{"compound": "Si + Bi system (two neutral atoms in free space)", "system": "lowest electronic state found, head-on collision, vs. center-of-mass energy", "method": "scalar-relativistic CCSD(T)", "remark": "not checked against measurements", "minimum interatomic separation R_min in a collision at 300 eV [Å]": 0.843, "minimum interatomic separation R_min in a collision at 1000 eV [Å]": 0.597}
{"compound": "Cd + La system (two neutral atoms in free space)", "system": "lowest electronic state found, head-on collision, vs. center-of-mass energy", "method": "scalar-relativistic CCSD(T)", "remark": "not checked against measurements", "minimum interatomic separation R_min in a collision at 3000 eV [Å]": 0.530}
{"compound": "Cu + Lu system (two neutral atoms in free space)", "system": "lowest electronic state found, head-on collision, vs. center-of-mass energy", "method": "scalar-relativistic PBE0", "remark": "not checked against measurements", "minimum interatomic separation R_min in a collision at 1 eV [Å]": 1.897, "minimum interatomic separation R_min in a collision at 3 eV [Å]": 1.774, "minimum interatomic separation R_min in a collision at 10 eV [Å]": 1.547, "minimum interatomic separation R_min in a collision at 30 eV [Å]": 1.317, "minimum interatomic separation R_min in a collision at 100 eV [Å]": 1.068, "minimum interatomic separation R_min in a collision at 300 eV [Å]": 0.851}
{"compound": "an isolated pair of neutral S and Xe atoms", "system": "lowest electronic state found, head-on collision, by centre-of-mass energy", "method": "scalar-relativistic CCSD(T)", "remark": "not checked against measurements", "minimum interatomic separation R_min in a collision at 1 eV [Å]": 2.234, "minimum interatomic separation R_min in a collision at 3 eV [Å]": 1.957, "minimum interatomic separation R_min in a collision at 10 eV [Å]": 1.695, "minimum interatomic separation R_min in a collision at 30 eV [Å]": 1.441, "minimum interatomic separation R_min in a collision at 100 eV [Å]": 1.137, "minimum interatomic separation R_min in a collision at 300 eV [Å]": 0.845}
{"compound": "an isolated pair of neutral Ar and Ru atoms", "system": "lowest electronic state found, head-on collision, by centre-of-mass energy", "method": "scalar-relativistic MP2", "remark": "not checked against measurements; less sure, as one determinant describes the pair poorly", "minimum interatomic separation R_min in a collision at 1 eV [Å]": 2.166}
{"compound": "Mg + W system (two neutral atoms in free space)", "system": "lowest electronic state found, head-on collision, vs. center-of-mass energy", "method": "scalar-relativistic PBE0", "remark": "not checked against measurements; lacks spin-orbit coupling, which matters here", "minimum interatomic separation R_min in a collision at 1 eV [Å]": 2.140, "minimum interatomic separation R_min in a collision at 3 eV [Å]": 1.949, "minimum interatomic separation R_min in a collision at 10 eV [Å]": 1.633, "minimum interatomic separation R_min in a collision at 30 eV [Å]": 1.315, "minimum interatomic separation R_min in a collision at 100 eV [Å]": 1.020}
{"compound": "free pair of neutral xenon atoms", "system": "lowest electronic state found, head-on collision, vs. center-of-mass energy", "method": "scalar-relativistic MP2", "remark": "the same calculation in r2SCAN missed its lab check on noble gases' repulsion below 80 eV", "minimum interatomic separation R_min in a collision at 1 eV [Å]": 2.984, "minimum interatomic separation R_min in a collision at 3 eV [Å]": 2.629, "minimum interatomic separation R_min in a collision at 10 eV [Å]": 2.205, "minimum interatomic separation R_min in a collision at 30 eV [Å]": 1.801, "minimum interatomic separation R_min in a collision at 100 eV [Å]": 1.377, "minimum interatomic separation R_min in a collision at 300 eV [Å]": 1.048}
{"compound": "an isolated pair of neutral Ar and In atoms", "system": "lowest electronic state found, head-on collision, by centre-of-mass energy", "method": "scalar-relativistic LDA", "remark": "not checked against measurements", "minimum interatomic separation R_min in a collision at 1 eV [Å]": 2.285, "minimum interatomic separation R_min in a collision at 3 eV [Å]": 2.014, "minimum interatomic separation R_min in a collision at 10 eV [Å]": 1.696, "minimum interatomic separation R_min in a collision at 30 eV [Å]": 1.404, "minimum interatomic separation R_min in a collision at 100 eV [Å]": 1.083, "minimum interatomic separation R_min in a collision at 300 eV [Å]": 0.821}
{"compound": "Zn + Cs system (two neutral atoms in free space)", "system": "lowest electronic state found, head-on collision, vs. center-of-mass energy", "method": "scalar-relativistic ωB97M-V", "remark": "not checked against measurements", "minimum interatomic separation R_min in a collision at 1000 eV [Å]": 0.650, "minimum interatomic separation R_min in a collision at 3000 eV [Å]": 0.4627}
{"compound": "an isolated pair of neutral Cl and Au atoms", "system": "lowest electronic state found, head-on collision, by centre-of-mass energy", "method": "scalar-relativistic Hartree-Fock", "remark": "not checked against measurements", "minimum interatomic separation R_min in a collision at 1000 eV [Å]": 0.610, "minimum interatomic separation R_min in a collision at 3000 eV [Å]": 0.4283}
{"compound": "an isolated pair of neutral H and Br atoms", "system": "lowest electronic state found, head-on collision, by centre-of-mass energy", "method": "scalar-relativistic CCSD(T)", "remark": "not checked against measurements", "minimum interatomic separation R_min in a collision at 1 eV [Å]": 0.997, "minimum interatomic separation R_min in a collision at 3 eV [Å]": 0.948, "minimum interatomic separation R_min in a collision at 10 eV [Å]": 0.836, "minimum interatomic separation R_min in a collision at 30 eV [Å]": 0.678, "minimum interatomic separation R_min in a collision at 100 eV [Å]": 0.4682, "minimum interatomic separation R_min in a collision at 300 eV [Å]": 0.2978}
{"compound": "Mg + Ag system (two neutral atoms in free space)", "system": "lowest electronic state found, head-on collision, vs. center-of-mass energy", "method": "scalar-relativistic LDA", "remark": "not checked against measurements", "minimum interatomic separation R_min in a collision at 1 eV [Å]": 1.864, "minimum interatomic separation R_min in a collision at 3 eV [Å]": 1.723, "minimum interatomic separation R_min in a collision at 10 eV [Å]": 1.493, "minimum interatomic separation R_min in a collision at 30 eV [Å]": 1.253, "minimum interatomic separation R_min in a collision at 100 eV [Å]": 0.991, "minimum interatomic separation R_min in a collision at 300 eV [Å]": 0.745}
{"compound": "N + Cu system (two neutral atoms in free space)", "system": "lowest electronic state found, head-on collision, vs. center-of-mass energy", "method": "scalar-relativistic CCSD(T)", "remark": "not checked against measurements", "minimum interatomic separation R_min in a collision at 1000 eV [Å]": 0.3701, "minimum interatomic separation R_min in a collision at 3000 eV [Å]": 0.2288}
{"compound": "Sc + Os system (two neutral atoms in free space)", "system": "lowest electronic state found, head-on collision, vs. center-of-mass energy", "method": "scalar-relativistic MP2", "remark": "not checked against measurements; lacks spin-orbit coupling, which matters here; far from CCSD(T), as second order isn't enough", "minimum interatomic separation R_min in a collision at 1 eV [Å]": 1.527, "minimum interatomic separation R_min in a collision at 3 eV [Å]": 1.490, "minimum interatomic separation R_min in a collision at 10 eV [Å]": 1.398, "minimum interatomic separation R_min in a collision at 30 eV [Å]": 1.256}
{"compound": "Mg + Zn system (two neutral atoms in free space)", "system": "lowest electronic state found, head-on collision, vs. center-of-mass energy", "method": "scalar-relativistic CCSD(T)", "remark": "not checked against measurements", "minimum interatomic separation R_min in a collision at 1 eV [Å]": 2.287, "minimum interatomic separation R_min in a collision at 3 eV [Å]": 1.923, "minimum interatomic separation R_min in a collision at 10 eV [Å]": 1.509, "minimum interatomic separation R_min in a collision at 30 eV [Å]": 1.166, "minimum interatomic separation R_min in a collision at 100 eV [Å]": 0.887, "minimum interatomic separation R_min in a collision at 300 eV [Å]": 0.667}
{"compound": "C + Y system (two neutral atoms in free space)", "system": "lowest electronic state found, head-on collision, vs. center-of-mass energy", "method": "scalar-relativistic PBE0", "remark": "not checked against measurements", "minimum interatomic separation R_min in a collision at 1 eV [Å]": 1.417, "minimum interatomic separation R_min in a collision at 3 eV [Å]": 1.353, "minimum interatomic separation R_min in a collision at 10 eV [Å]": 1.215, "minimum interatomic separation R_min in a collision at 30 eV [Å]": 1.039, "minimum interatomic separation R_min in a collision at 100 eV [Å]": 0.817, "minimum interatomic separation R_min in a collision at 300 eV [Å]": 0.603}
{"compound": "an isolated pair of neutral Sr and Nb atoms", "system": "lowest electronic state found, head-on collision, by centre-of-mass energy", "method": "scalar-relativistic PBE0", "remark": "not checked against measurements", "minimum interatomic separation R_min in a collision at 1000 eV [Å]": 0.647, "minimum interatomic separation R_min in a collision at 3000 eV [Å]": 0.4637}
{"compound": "an isolated pair of neutral La and Au atoms", "system": "lowest electronic state found, head-on collision, by centre-of-mass energy", "method": "scalar-relativistic Hartree-Fock", "remark": "not checked against measurements", "minimum interatomic separation R_min in a collision at 1000 eV [Å]": 0.782, "minimum interatomic separation R_min in a collision at 3000 eV [Å]": 0.576}
{"compound": "Na + Br system (two neutral atoms in free space)", "system": "lowest electronic state found, head-on collision, vs. center-of-mass energy", "method": "scalar-relativistic ωB97M-V", "remark": "not checked against measurements", "minimum interatomic separation R_min in a collision at 1 eV [Å]": 1.750, "minimum interatomic separation R_min in a collision at 3 eV [Å]": 1.665, "minimum interatomic separation R_min in a collision at 10 eV [Å]": 1.473, "minimum interatomic separation R_min in a collision at 30 eV [Å]": 1.201, "minimum interatomic separation R_min in a collision at 100 eV [Å]": 0.902, "minimum interatomic separation R_min in a collision at 300 eV [Å]": 0.683}
{"compound": "Rh + Ta system (two neutral atoms in free space)", "system": "lowest electronic state found, head-on collision, vs. center-of-mass energy", "method": "scalar-relativistic ωB97M-V", "remark": "not checked against measurements; lacks spin-orbit coupling, which matters here", "minimum interatomic separation R_min in a collision at 1 eV [Å]": 1.693, "minimum interatomic separation R_min in a collision at 3 eV [Å]": 1.645, "minimum interatomic separation R_min in a collision at 10 eV [Å]": 1.531, "minimum interatomic separation R_min in a collision at 30 eV [Å]": 1.372, "minimum interatomic separation R_min in a collision at 100 eV [Å]": 1.154}
{"compound": "K + Kr system (two neutral atoms in free space)", "system": "lowest electronic state found, head-on collision, vs. center-of-mass energy", "method": "scalar-relativistic LDA", "remark": "not checked against measurements", "minimum interatomic separation R_min in a collision at 1 eV [Å]": 2.422, "minimum interatomic separation R_min in a collision at 3 eV [Å]": 2.133, "minimum interatomic separation R_min in a collision at 10 eV [Å]": 1.788, "minimum interatomic separation R_min in a collision at 30 eV [Å]": 1.448, "minimum interatomic separation R_min in a collision at 100 eV [Å]": 1.081, "minimum interatomic separation R_min in a collision at 300 eV [Å]": 0.800}
{"compound": "Be + As system (two neutral atoms in free space)", "system": "lowest electronic state found, head-on collision, vs. center-of-mass energy", "method": "scalar-relativistic r²SCAN", "remark": "not checked against measurements", "minimum interatomic separation R_min in a collision at 1000 eV [Å]": 0.3123, "minimum interatomic separation R_min in a collision at 3000 eV [Å]": 0.1879}
{"compound": "Co + Sb system (two neutral atoms in free space)", "system": "lowest electronic state found, head-on collision, vs. center-of-mass energy", "method": "scalar-relativistic MP2", "remark": "not checked against measurements; far from CCSD(T), as second order isn't enough", "minimum interatomic separation R_min in a collision at 1 eV [Å]": 1.683, "minimum interatomic separation R_min in a collision at 3 eV [Å]": 1.642, "minimum interatomic separation R_min in a collision at 10 eV [Å]": 1.523, "minimum interatomic separation R_min in a collision at 30 eV [Å]": 1.339}
{"compound": "Ti + Au system (two neutral atoms in free space)", "system": "lowest electronic state found, head-on collision, vs. center-of-mass energy", "method": "scalar-relativistic CCSD(T)", "remark": "not checked against measurements", "minimum interatomic separation R_min in a collision at 1 eV [Å]": 1.900, "minimum interatomic separation R_min in a collision at 3 eV [Å]": 1.797, "minimum interatomic separation R_min in a collision at 10 eV [Å]": 1.597, "minimum interatomic separation R_min in a collision at 30 eV [Å]": 1.365, "minimum interatomic separation R_min in a collision at 100 eV [Å]": 1.098}